First-principles data

r2SCAN meta-GGA run on Cr3Si-type PtTi3, Nb_Ti, on 1 of 24 sublattice sites finished: substitution energy = 0.1 eV
MACE-MPA-0 (machine-learned potential) run on AgPd2Se4 (I41/amd), In_Ag, on 1 of 4 sublattice sites finished: substitution energy = -0.7 eV
PET-OMat-S (machine-learned potential) run on Co7Zr4Ge6 (Im-3m), Ni_Ge, on 1 of 12 sublattice sites finished: substitution energy = 1.4 eV
DFT-LDA run on Al2ZnO4 spinel, Se_O, on 1 of 16 sublattice sites (remark: doubtful: it includes the strain energy of another functional's geometry) finished: substitution energy = 6.7 eV
HSE06 hybrid DFT run on Y3Sc2InN6 (Cm), O substituting for N (next to 2 In, 3 Sc and 1 Y), 1 in 12 finished: substitution energy = -2.6 eV
rev-vdW-DF2 run on Pt5Se8Te2 (P-1), Cl_Se (site 1 of 4), on 1 of 16 sublattice sites (remark: doubtful: it includes the strain energy of another functional's geometry) finished: substitution energy = 0.2 eV
WC run on MgLa2GeO6 (R-3), Na substituting for La, 1 in 8 (remark: doubtful: it includes the strain energy of another functional's geometry) finished: substitution energy = 8.5 eV
rev-vdW-DF2 run on Cu3La2Ca (P4/mmm), Hf_La, on 1 of 8 sublattice sites (remark: doubtful: it includes the strain energy of another functional's geometry) finished: substitution energy = 0.3 eV
r2SCAN meta-GGA run on Cu4FeS4 (I-42m), Sn_Fe, on 1 of 4 sublattice sites finished: substitution energy = 2.2 eV
OFR2 run on scheelite-type ScVO4 (I41/a), Na substituting for Sc, 1 in 4 (remark: doubtful: it includes the strain energy of another functional's geometry) finished: substitution energy = 8.8 eV
MACE-MPA-0 (machine-learned potential) run on wurtzite GaP, Ni_Ga, on 1 of 18 sublattice sites finished: substitution energy = 0.7 eV
PBEsol+D3(BJ) run on BaMg2SbBi (P3m1), Te substituting for Sb, 1 in 9 (remark: doubtful: it includes the strain energy of another functional's geometry) finished: substitution energy = -0.3 eV
MACE-MPA-0 (machine-learned potential) run on SnTeS4, Ta_Sn in a sheet, on 1 of 12 sublattice sites finished: substitution energy = -2.0 eV
r2SCAN-L run on TiRuAl5 (P4/mmm), Zr substituting for Ti, 1 in 4 (remark: doubtful: it includes the strain energy of another functional's geometry) finished: substitution energy = -0.5 eV
DFT (PBEsol) run on Al2NiO4 (I41/amd), Sc_Al, on 1 of 8 sublattice sites finished: substitution energy = -0.7 eV
r2SCAN meta-GGA run on D022 Al3Ti, Mn_Al (site 1 of 2), on 1 of 27 sublattice sites finished: substitution energy = 0.8 eV
DFT (PBEsol) run on W4HfO12 (I4/mmm), Nb_W, on 1 of 16 sublattice sites finished: substitution energy = -2.1 eV
r2SCAN meta-GGA run on Cd3MgSeTe3 (Amm2), As_Se, on 1 of 4 sublattice sites finished: substitution energy = 2.1 eV
DFT (PBEsol) run on NiMnN2 (I-42d), Pt_Ni, on 1 of 8 sublattice sites finished: substitution energy = 1.5 eV
r2SCAN meta-GGA run on MgCu2-type Pt2Ba, Pd_Pt, on 1 of 16 sublattice sites finished: substitution energy = 0.3 eV
HSE06 hybrid DFT run on Al3Ga5N6P2 (Cm), Ge_P (next to 3 Al and 1 Ga), on 1 of 4 sublattice sites (remark: doubtful: it includes the strain energy of another functional's geometry) finished: substitution energy = 2.8 eV
r2SCAN meta-GGA run on SnC (R-3m), Li substituting for Sn, 1 in 14 finished: substitution energy = -0.7 eV
SG4 run on Ti2PdSi2 (C2/m), As substituting for Si (next to 3 Pd, 1 Si and 5 Ti), 1 in 12 finished: substitution energy = 0.6 eV
DFT (PBEsol) run on FeTa3S6 (P6322), Ru_Fe, on 1 of 4 sublattice sites finished: substitution energy = 0.2 eV